Compound & Space group & Functional & Result \\
\hline
yttrium manganese iron oxide (Y$_2$MnFeO$_6$) & #14 & r2SCAN+U & total magnetic moment per atom 0.00 μB/atom \\
lead tin fluoride & #152 & GGA-PBE & cell volume per atom 18.0 A^3/atom \\